Formula, Space group, Case, Theory, Remark, Result
monoclinic HfO2, P2_1/c, "scandium-for-hafnium substitution neighboring a magnesium-for-hafnium substitution, charge 0, spin 1/2, about C1 symmetry, nucleus: Hf with 7 O at 2.05 to 2.31 Å, 3.12 Å from the atom with the most spin", DD-PBE0 on HSE06 geometries, the isotropic part lacks core polarization, isotropic ¹⁷⁷Hf hyperfine coupling a -7.42 MHz; axial ¹⁷⁷Hf hyperfine coupling b (A∥ = a + 2b) 0.31 MHz
adsorbate-free Au (111) facet, -, "O atom (in ClMoO2; bonded to Mo; one of 2 alike) of the adsorbed product of the step MoO2Cl2 → MoO2Cl* + Cl*, 0.86 nm⁻² coverage", r²SCAN ΔSCF on r²SCAN+rVV10 geometries, "its lab check passed, but had no case like this; the real surface's full reconstruction is left out; the product may have lower forms", "core-level O 1s binding energy (from the Fermi level, calibrated to one measured line) 529.72 eV"
amorphous SiO2 with 2.1 OSiMe3 and 2.1 OH per nm², -, "C atom (in C3H6O2; bonded to 3 H and C) of reacted EtCOOH (turned into C4H9O2 (with CH3 from the slab, on Si)), coverage 0.69 per nm²", r²SCAN on r²SCAN+rVV10 geometries, "one small patch, and a learned potential made the glass; the surface is metastable, as it has a lower form; other products may be lower", "Bader charge of C (ground state) -0.03 e; Bader charge of C (with the core hole, counting its charge) -1.10 e; adsorbate's gain of Bader electrons with the core hole (which overstates the charge transfer) 0.11"
wurtzite ZnO, P6_3mc, "ruthenium-for-zinc substitution, spin magnetic moments of 0 and 1 μB in charge states +2 and +1, respectively, metastable in charge state +1", DD-r²SCAN, a lower electronic state was found; such values missed their lab check, vertical emission energy if radiative (electron capture at charge +2) 0.07 eV; vertical photoionization energy (electron release from charge +1) 2.55 eV; vertical emission energy if radiative (hole capture at charge +1) 0.80 eV; vertical photoionization energy (hole release from charge +2) 3.28 eV
hydroxyl-covered (0001) face of alpha-Al2O3 bearing 15.3 bridged OH groups per square nanometre, -, "C atom (in C2H6AlO; bonded to 3 H and O) of the adsorbed product of the step O-AlMe2* + H2O2 → O-AlMe(OMe)* + H2O (earlier: AlMe3 monomer binds at O-H and loses Me as CH4), 0.73 nm⁻² coverage", r²SCAN on r²SCAN+rVV10 geometries, the product may have lower forms, "Bader charge of C (ground state) 0.59 e; Bader charge of C (with the core hole, counting its charge) -0.54 e; adsorbate's gain of Bader electrons with the core hole (which overstates the charge transfer) 0.09"
"single antimony adatom at the B-type step edge, with its triangular microfacet, on rhodium (111)", -, -, transition-state theory on RPBE with PBEsol's prefactor, "the same calculation in r2SCAN+rVV10 missed its lab check on barriers; the prefactor is assumed, and may be tenfold off", rate per path of descending the step by exchange (25 °C) 9800 s⁻¹; rate per path of descending the step by exchange (100 °C) 460000 s⁻¹; rate per path of descending the step by exchange (250 °C) 3.7e+07 s⁻¹; rate per path of descending the step by exchange (400 °C) 4.2e+08 s⁻¹
"Si-doped AlAs (F-43m, 3.4×10²⁰ cm⁻³, 1.56% of Al sites substituted)", -, "regularly spaced neutral dopants, constrained to the pristine r2SCAN cell, no SO coupling", HSE06 on r²SCAN geometries, this method missed its lab check, optical effective mass (undoped host with as many electrons in rigid bands) 0.366 m_e; unscreened plasma energy (undoped host with as many electrons in rigid bands) 1.13 eV
amorphous Ga-Zn oxide (Ga:Zn = 1:2), -, "Ga atom (neighbours O at 1.86, 1.88 and 1.89 Å; H at 1.62 Å; nearest metal Zn at 2.93 Å; 1.62 Å from the defect) at an O vacancy holding two H (charge 0; as two H on metals; the missing O was bonded to 1 Ga and 3 Zn; nearest metals Ga at 1.8 Å, Zn at 2.1 Å, Zn at 2.2 Å, Zn at 3.1 Å and Zn at 3.2 Å)", HSE06 on r²SCAN geometries, such values missed their lab check; a learned potential made the glass; includes a lasting rearrangement of the glass, quadrupole coupling C_Q of ⁷¹Ga 11.9 MHz; field-gradient asymmetry η 0.54
gaseous V(NtBu)H3, -, name: (tert-butylimido)trihydridovanadium, ωB97M-V//ωB97X-D3(BJ), -, N 2p share of the orbital emptied by vertical ionization 48 %; V 3d share of the orbital emptied by vertical ionization 29 %; C 2p share of the orbital emptied by vertical ionization 16 %; H 1s share of the orbital emptied by vertical ionization 4 %; root-mean-square radius of the orbital emptied by vertical ionization 1.6 Å
"hydroxylated β-Ga2O3(010), with 5.8 terminal OH and 5.8 bridging OH per nm²", -, "reaction OH* + MeOH → OMe* + H2O (surface group's replacement), 1.37 nm² cell", RPBE//r²SCAN+rVV10, not checked against measurements; the barrier may be largely the molecule's release from another site, "activation barrier (from the adsorbed state) 0.62 eV; transition-state energy (relative to the separated reactants) 0.56 eV; reverse barrier (from the adsorbed products) 0.62 eV; overall barrier (largest rise from any state to a later one, desorption included) 0.62 eV"
"Sc-doped InP (F-43m, 6.1×10²⁰ cm⁻³, 3.12% of In sites substituted)", -, "periodic dopant array, charge state q = 0, cell fixed to the undoped r2SCAN+rVV10 lattice, no SOC", HSE06 on r²SCAN geometries, this method missed its lab check, calculated change in the band gap on doping (between the host-like band edges) 0.133 eV
Zr, P6_3/mmc, substitutional osmium, DFT-r2SCAN, -, magnetic moment of Os 0 μB; relaxation volume -11.2 Å³; shortest Os-Zr distance 2.69 Å